DFT results

| compound | system | functional | remark | band composition (share of the assigned motion) [%] |
|---|---|---|---|---|
| a-SiO2 terminated by OH at an areal density of 4.1 nm⁻² | band of the skeletal bend at N bonded to two C and Hf (mixed with the skeletal bend at Hf bonded to three N and O; 2 modes per cell) at the reacting site after the step O-H* + Hf(NEtMe)4 → O-Hf(NEtMe)3* + HNEtMe, lateral cell size 1.5 nm² | r2SCAN+rVV10 | one small patch, and a learned potential made the glass; the product may have lower forms; less sure, as it couples to atoms that were held | 31 |